Computed values

PET-OMat-S (machine-learned potential) run on Mn1 V1 (space group Pm-3m), under biaxial strain of -3% in the (001) plane finished: E_strain = 35.36 meV/atom, average in-plane stress (σ_xx + σ_yy)/2 (tensile > 0) = -16.63 GPa
Stillinger-Weber (force field) run on S1 Se1 Zn2 (space group P3m1), +1.5% uniaxial strain parallel to [11-20] finished: E_strain = 1.263 meV/atom, σ_uniaxial (tensile > 0) = 1.282 GPa
MACE-MPA-0 (machine-learned potential) run on La1 Nb2 O8 Y1 (space group C2), sheared by +4.5% between the [100] and [010] axes finished: E_strain = 3.057 meV/atom, tangential stress = 1.584 GPa
GGA-PBEsol run on Ag1 In1 (space group P-6m2), under biaxial strain of +4.5% in the (0001) plane (remark: doubtful) finished: E_strain = 21.18 meV/atom
GFN1-xTB (tight binding) run on Ge3 Si2 Sn3 (space group Pmm2), +1% uniaxial strain parallel to [010] finished: E_strain = 0.569 meV/atom, σ_uniaxial (tensile > 0) = 0.687 GPa
PET-MAD-S 1.6+D3(BJ) (machine-learned potential) run on tetragonal Cu2HgI4, [110] axis strained by +2.4%, remaining dimensions unchanged finished: E_strain = 2.686 meV/atom, σ_uniaxial (tensile > 0) = 1.068 GPa
SevenNet-l3i5 (machine-learned potential) run on Co1 Pd1 Pt1 Zn1 (space group Pmm2), under biaxial strain of +1% in the (100) plane finished: E_strain = 1.936 meV/atom, average in-plane stress (σ_xx + σ_yy)/2 (tensile > 0) = 2.153 GPa
PET-OMAD-S (machine-learned potential) run on Br1 Cl1 Ge4 P2, ultrathin sheet, uniaxial strain of +1.5% in the sheet plane, transverse to the shortest primitive vector finished: E_strain = 0.424 meV/atom, uniaxial stress (tension positive) = 0.461 N/m